Computed values

| formula | system | theory | remark | result |
|---|---|---|---|---|
| dissociation of adsorbed C2H5 into C2H4* and H* on Al-terminated RuAl(100) | - | RPBE//rev-vdW-DF2 | not checked against measurements | reaction energy relative to isolated adsorbed species, without coadsorbate interactions 0.50 eV |
| Ru(0001) clean surface | reaction Cu(acac)2 → Cu(acac)* + acac* (dissociative adsorption), surface cell area 1.01 nm² | rev-vdW-DF2//r2SCAN+rVV10 | not checked against measurements | reaction energy with the separated reactants as the zero of energy, to the product -3.11 eV |
| amorphous SiO2 surface bearing 4.1 OH groups per nm² | reaction O-H* + MoCl5 → O-MoCl4* + HCl at a full inhibitor layer of (dimethylamino)trimethylsilane (bound by SiMe3(NMe2) + H* → SiC3H9* + C2H7N; 2.8 per nm²), 1.45 nm² surface unit cell | optB88-vdW//r2SCAN+rVV10 | not checked against measurements; one patch of a glass that a learned potential made; the slab has a lower form | ΔE_r for forming the adsorbed products from the non-interacting reactants 1.23 eV |
| surface dissociation step AlBrCl2* + * → AlCl2* + Br* on Al/Sc-terminated Al3Sc(111) | - | RPBE//rev-vdW-DF2 | this method puts whole depositions too far uphill | reaction energy relative to isolated adsorbed species, without coadsorbate interactions -0.22 eV |
| bond scission of adsorbed CH2C(O)CHC(O)CHO that gives CH2C(O)CHC(O)CO* and H* on copper (111) | - | r2SCAN+rVV10//rev-vdW-DF2 | not checked against measurements | reaction energy relative to isolated adsorbed species, without coadsorbate interactions 0.67 eV |
| the reaction CH2C(CH)N* → CH2C(C)N* + H* on Si-terminated hexagonal MoSi2(10-11) | - | r2SCAN+rVV10//rev-vdW-DF2 | not checked against measurements | reaction energy relative to isolated adsorbed species, without coadsorbate interactions 0.25 eV |
| the reaction W((CH3)3CN)2(N(CH3)2)2* → W(CH3C(CH2)(CH3)N)((CH3)3CN)(N(CH3)2)2* + H* on Si-terminated tetragonal WSi2(112) | - | rev-vdW-DF2 | this method puts whole depositions too far uphill | reaction energy relative to isolated adsorbed species, without coadsorbate interactions -0.90 eV |
| the reaction SiFI3* → SiI3* + F* on Si-terminated C54-TiSi2(111) | - | r2SCAN+rVV10//rev-vdW-DF2 | not checked against measurements | reaction energy relative to isolated adsorbed species, without coadsorbate interactions -0.60 eV |
| dissociation of adsorbed SiH3Cl into SiH2Cl* and H* on Si-terminated Mo3Si(110) | - | RPBE//rev-vdW-DF2 | not checked against measurements | reaction energy relative to isolated adsorbed species, without coadsorbate interactions 0.29 eV |
| amorphous HfO2 with an OH density of 6.7 per nm², holding the product of O-H* + MoO2Cl2 → O-MoO2Cl* + HCl | reaction MoO2Cl* + H2 → MoHO2* + HCl, 1.19 nm² surface unit cell | ωB97M-V//r2SCAN+rVV10 | not checked against measurements; one patch of a glass that a learned potential made | energy of the separated products relative to the separated reactants 1.19 eV |
| surface dissociation step CH3NHCHCH2* + * → CH3NHCHCH* + H* on Co/Si-terminated CoSi(100) | - | rev-vdW-DF2 | not checked against measurements | reaction energy relative to isolated adsorbed species, without coadsorbate interactions 0.55 eV |
| the reaction MoCl5* + Al* → MoCl4* + AlCl* on Mo(110) | - | RPBE//rev-vdW-DF2 | this method puts whole depositions too far uphill | reaction energy relative to isolated adsorbed species, without coadsorbate interactions -1.41 eV |
| a-AlN | reaction Al-N + HCl → Al-Cl + H-N of one molecule with one Al-N bond, at one representative 1.9 Å Al–N bond, attacked Al coordinated by 4 N, leaving N by 4 Al at 112°, 116° and 121° to that bond | r2SCAN on r2SCAN+rVV10 geometries | the same calculation in r2SCAN+rVV10 missed its lab check on reaction energies; a learned potential made the glass; other bonds change too; the search is unsure in glasses with a metal; the molecule falls apart with no barrier; the attacked bond doesn't fully break | E(product) − E(empty glass) − E(free molecule) 2.87 eV |
| clean Co(0001) surface | reaction Hacac → C5H7O2* + H* (by C-H scission; Hacac = acetylacetone (enol)), 0.84 nm² surface unit cell | r2SCAN+rVV10 | not checked against measurements | reaction energy before product desorption, relative to the separated reactants, with the surface annealed -1.69 eV |
| W native oxide, modeled as a-WO3 with 4.1 OH/nm² | reaction O-H* + Ru(tmm)(CO)3 → O-Ru(CO)3(tmm·H)* (Ru(tmm)(CO)3 = tricarbonyl(trimethylenemethane)ruthenium) at a full inhibitor layer of butylphosphonic acid (bound by BuPO3H2 + OH* → PC4H10O3* + H2O; 1.4 per nm²), less one molecule per cell,, 1.46 nm² surface unit cell | optB88-vdW//r2SCAN+rVV10 | not checked against measurements; one patch of a glass that a learned potential made | ΔE_r for forming the adsorbed products from the non-interacting reactants -1.54 eV |
| Si(001)-(2×1), bare except at the reaction site | reaction Cl* + H* → HCl(g) (recombinative desorption) at facing atoms of two dimer rows (Si-Cl and Si-H), surface cell area 2.36 nm² | HSE06-D3(BJ)//r2SCAN+rVV10 | not checked against measurements; a state with two lone dangling bonds may have a lower, spin-polarized form | net reaction energy to the desorbed, separated products 2.60 eV; reaction energy, final state = products on the surface before desorption 2.15 eV; E_des (product) 0.45 eV |